Computed values

PBE predicts that FeCo<sub>8</sub>Se<sub>4</sub>S<sub>4</sub> (I4/mmm, no. 139) (remark: doubtful: it includes the strain energy of another functional's geometry) has a formation energy referenced to the Fm-3m phases of FeCo<sub>8</sub>S<sub>8</sub> and FeCo<sub>8</sub>Se<sub>8</sub> of 24.15 meV atom⁻¹.